Computed values

[r²SCAN+U] Ti2VO5 (Cmcm, no. 63): G = 74.2 GPa, Young's modulus = 197 GPa, Poisson's ratio = 0.33, mass per unit volume = 4.06 g/cm³, bulk modulus under hydrostatic loading = 189 GPa, universal anisotropy = 0.33
[DFT (r2SCAN)] LiAlB14 (Imma, no. 74): EFG tensor eigenvalue Vzz for Li = 0.088 ×10²¹ V/m², lithium electric field gradient (EFG) asymmetry parameter = 0.25, absolute value of the nuclear quadrupole coupling constant of lithium = 0.085 MHz, position of the highest-frequency peak in the lithium NQR spectrum = 0.043 MHz, EFG tensor eigenvalue Vzz for Al = 4.83 ×10²¹ V/m², aluminum electric field gradient (EFG) asymmetry parameter = 0.87
[DFT (r2SCAN)] Sr6ZnRu2O12 (C2/m, no. 12): hole eff. mass (b direction) = 2.5 m₀, effective mass of holes at an angle of 15° to [10−1] = 3.2 m₀, effective mass of holes at an angle of 32° to [101] = 6.6 m₀
[DFT (r2SCAN)] Co5IrAl6 (Cmmm, no. 65): slope of ln(magnetic moment) vs. ln(volume) = 4.99, bulk modulus under hydrostatic loading = 181 GPa
[DFT (r2SCAN)] Rb2BaH4 (I-42d, no. 122): mean atomic volume = 21.4 Å³ per atom
[r²SCAN shifted to the HSE06 gap] Sr3Cu2Sc2O5S2 (I4/mmm, no. 139): long-wavelength index of refraction = 2.20, ε∞ = 4.83, optical constant n at 589 nm = 2.28, static electronic birefringence = 0.054, birefringence (λ = 589 nm) = 0.071, V-number = 18
[DFT (r2SCAN)] ZrTi2V (P4/mmm, no. 123): calculated Eg = 0.00 eV
[DFT (r2SCAN)] Sc6IrP2 (P-62m, no. 189): magnetic Curie temperature = 266 K, molecular-field ordering temperature = 423 K, Curie–Weiss temperature = 406 K, energy span of the magnon dispersion = 628 meV
[DFT (r2SCAN)] Ba2Cu6As5 (I4/mmm, no. 139): Im ε_inter at ħω = 3 eV = 7.4, Im ε_inter at ħω = 5 eV = 8.8
[DFT (r2SCAN)] Sm2CdGe2 (P4/mbm) (remark: metallic, and in good metals electrons carry most of the heat): Pugh's ductility index (B/G) = 1.59, longitudinal wave velocity = 4.24 km s⁻¹, shear wave velocity = 2.48 km s⁻¹, mean sound velocity vm = 2.75 km s⁻¹, Debye temperature TD = 286 K, lower limit of lattice thermal conductivity = 0.62 W m⁻¹ K⁻¹
[hybrid DFT (HSE06)] TaPCl10 (P-1, no. 2): calculated direct gap Eg^dir = 3.94 eV, calculated fundamental gap including spin–orbit effects = 3.86 eV, calculated minimum direct band gap with spin-orbit coupling = 3.90 eV
[DFT (r2SCAN)] BaSiO3 (C2/c, no. 15): effective electron mass at 2° to the c direction = 0.51 m₀, conduction-band effective mass normal to that direction = 0.47 m₀
[DFT (r2SCAN)] SrAu3Sn2 (C2/m, no. 12): EFG tensor eigenvalue Vzz for Sr = 2.72 ×10²¹ V/m², strontium electric field gradient (EFG) asymmetry parameter = 0.53, absolute value of the nuclear quadrupole coupling constant of strontium = 20.1 MHz, position of the highest-frequency peak in the strontium NQR spectrum = 3.27 MHz
[DFT (r2SCAN)] AgInGa4 (C2/m, no. 12): ⟨q_Bader⟩(Ag) = -0.29 e, ⟨q_Bader⟩(In) = 0.31 e, ⟨q_Bader⟩(Ga) = -0.01 e
[r²SCAN+rVV10] RbAu2SbSe4 (I222, no. 23): number of 5p electrons per antimony atom in filled states = 2.6, number of 4p electrons per selenium atom in filled states = 4.6, band center ε_4p − E_VBM of occupied Se states = -2.77 eV
[DFT (r2SCAN)] SrCd2Ge2 (I4/mmm): G = 16.8 GPa, Young's modulus = 45.7 GPa, Poisson's ratio = 0.36, mass per unit volume = 6.35 g/cm³, bulk modulus under hydrostatic loading = 54.3 GPa, universal anisotropy = 1.4; vs lab value: density = 6.28 g/cm³ (ThCr2Si2 type, X-ray density, X-ray diffraction)
[r²SCAN+U+rVV10] C10H20MnO12 (P-1, no. 2): saturation magnetic polarisation Js = 0.16 T
[hybrid DFT (HSE06)] Ca3Ta3NbN8 (R-3m, no. 166): calculated fundamental gap including spin–orbit effects = 0.00 eV
[r²SCAN+rVV10] KLiUSe3 (P21/m): net magnetization = 0.33 μB/atom
[DFT (r2SCAN)] LaBi2F11 (Ibam, no. 72): mean atomic volume = 17.2 Å³ per atom
[DFT (r2SCAN)] BaMgAg2Ga (Imm2, no. 44): absolute value of the nuclear quadrupole coupling constant of magnesium = 4.33 MHz, position of the highest-frequency peak in the magnesium NQR spectrum = 1.21 MHz, EFG tensor eigenvalue Vzz for Ga = -4.83 ×10²¹ V/m², gallium electric field gradient (EFG) asymmetry parameter = 0.67, absolute value of the nuclear quadrupole coupling constant of gallium = 20.0 MHz, position of the highest-frequency peak in the gallium NQR spectrum = 10.7 MHz
[DFT (r2SCAN)] CuAgZn (P4/nmm, no. 129): bulk modulus = 120 GPa
[DFT (r2SCAN)] V6RhIr (Pm-3, no. 200): Fermi-level density of states = 0.48 per eV per atom
[DFT (r2SCAN)] PtCu2Zn (I-4m2, no. 119): reflectivity (450 nm) = 57 %, reflectivity (550 nm) = 64 %, reflectivity (633 nm) = 66 %, reflectivity (650 nm) = 67 %
[DFT (r2SCAN)] Mg2Pd3As2 (C2/m, no. 12): reflectivity (450 nm) = 43 %, reflectivity (550 nm) = 50 %, reflectivity (633 nm) = 50 %, reflectivity (650 nm) = 50 %
[DFT (r2SCAN)] CoMn2Ti2S8 (C2/m, no. 12): free-carrier plasma frequency = 1.80 eV, Fermi-surface rms average of vF = 3.02 ×10⁵ m/s, product of resistivity and mean free path = 50.0 ×10⁻¹⁶ Ω m², lowest Drude plasma frequency = 1.27 eV, plasma frequency along the direction where it is highest = 2.46 eV, ρλ along the most favorable axis = 28.8 ×10⁻¹⁶ Ω m²
[r²SCAN + SOC] C20H19Br (Pc, no. 7): spin splitting of the valence band = 5 meV, conduction band spin-splitting energy = 0.00 meV
[DFT (r2SCAN)] K3VO2S2 (P21/c, no. 14): Pugh's ductility index (B/G) = 1.88, longitudinal wave velocity = 4.07 km s⁻¹, shear wave velocity = 2.27 km s⁻¹, mean sound velocity vm = 2.52 km s⁻¹, Debye temperature TD = 261 K, lower limit of lattice thermal conductivity = 0.58 W m⁻¹ K⁻¹
[DFT (r2SCAN)] Ni6GaGe (P4/mmm, no. 123): ε′(633 nm) = -14, imaginary dielectric function ε2(633 nm) = 27
[DFT (r2SCAN)] Rh7Pt5 (C2/m, no. 12): CIE 1976 lightness = 92, CIE a* = 0.00, CIELAB yellow-blue coordinate b* = 3, C*ab = 3
[DFT (r2SCAN)] TiRu5Ga4 (P4/mmm, no. 123), 99Ru Mössbauer spectrum: site-averaged isomer shift δIS (rel. to Ru metal) = -0.47 mm/s
[r²SCAN+rVV10] C4H6O7Sr (P21, no. 4): C11 = 67.5 GPa, C12 = 14.7 GPa, C13 = 19.5 GPa, C22 = 63.7 GPa, C23 = 1.2 GPa, C33 = 57.2 GPa